{"formula": "ZrTi3V2C6", "sg": "C2/m", "case": "(100) surface, 13.7 Å film", "xc": "DFT-r2SCAN", "near-Fermi-level density of states (DOS, window half-width ≈ 0.2 eV) [states/eV per atom]": 0.387}
{"formula": "WCo₃Al₂(110)", "sg": "P4/mmm, tetragonal", "case": "7.7 Å film", "xc": "DFT-PBEsol", "workfunction [eV]": 4.84}
{"formula": "Pd₃Bi", "sg": "Pmma, orthorhombic", "case": "Mg substituting for Bi (site 2 of 2), 1 in 8", "xc": "DFT-HSE06", "substitution energy [eV]": -0.81}
{"formula": "Cu₃NiO₄", "sg": "Fmmm, orthorhombic", "xc": "r²SCAN-L", "near-Fermi-level density of states (DOS, window half-width ≈ 0.4 eV) [states/eV per atom]": 0.385, "spin polarization near the Fermi level [%]": 2.05, "max. atomic spin moment ms [μ_B]": 0.540}
{"formula": "MoSTe", "sg": "P-6m2, hexagonal", "case": "P substituting for S, 1 in 8", "xc": "DFT-HSE06", "remark": "doubtful", "cell spin magnetic moment [μ_B]": 0.500, "max. atomic spin moment ms [μ_B]": 0.053}
{"formula": "VTaO₄(001)", "sg": "P2₁/c, monoclinic", "case": "10.0 Å film", "xc": "DFT-HSE06", "E_vac − E_CBM [eV]": 3.62}
{"formula": "La2Ir3AgSb4", "sg": "P-4m2", "xc": "DFT-PBEsol", "near-Fermi-level density of states (DOS, window half-width ≈ 0.4 eV) [states/eV per atom]": 0.478}
{"formula": "MgCuHfO₄", "sg": "Imma, orthorhombic", "xc": "DFT-r2SCAN", "magnetic moment per atom [μB per atom]": 0.14}
{"formula": "Hf4BiAsP2", "sg": "P-6m2", "case": "Ta substituting for Hf (3-fold site), 1 in 16", "xc": "DFT-r2SCAN", "unit-cell edge length a [Å]": 3.764, "unit-cell parameter c [Å]": 12.93, "doped-site bond distance d_avg, averaged over the 3 nearest neighbours [Å]": 2.479, "relative change in volume per atom [%]": -0.629}
{"formula": "thortveitite-type Y₂Si₂O₇", "case": "Ru substituting for Si, 1 in 6", "xc": "DFT-HSE06", "unit-cell edge length a [Å]": 6.821, "lattice parameter b [Å]": 9.058, "unit-cell parameter c [Å]": 4.826, "doped-site bond distance d_avg, averaged over the 4 nearest neighbours [Å]": 1.867, "relative change in volume per atom [%]": 2.059}
{"formula": "TlZnCl3", "sg": "Cc", "xc": "DFT-HSE06", "unit-cell edge length a [Å]": 8.605, "unit-cell parameter c [Å]": 7.158}
{"formula": "WMoS₄", "sg": "Pc, monoclinic", "case": "2D sheet, 2 layers", "xc": "rev-vdW-DF2", "remark": "doubtful", "E_vac − E_CBM [eV]": 4.25}
{"formula": "Mg₃V₂O₈(0001)", "sg": "R-3m, rhombohedral", "case": "4.6 Å film", "xc": "MS2", "calculated minimum direct band gap [eV]": 0.617, "lab value": "bulk Mg3V2O8 (Cmce): optical gap = 3.85 eV (fundamental absorption boundary, optical absorption)"}
{"formula": "Ta₂PtAl₃", "sg": "R-3m, rhombohedral", "case": "neutral Pt-on-Ta antisite, 24-atom cell, from the pure elements", "xc": "vdW-DF3-opt1", "ΔEf [eV]": 0.51}
{"formula": "NbNi₃", "sg": "P6₃/mmc, hexagonal", "xc": "HSEsol", "calculated electronic band gap [eV]": 0.00}
{"formula": "HfNbZn₂", "sg": "P4/mmm, tetragonal", "case": "Ti substituting for Hf, 1 in 8", "xc": "DFT-r2SCAN", "near-Fermi-level density of states (DOS, window half-width ≈ 0.4 eV) [states/eV per atom]": 0.578}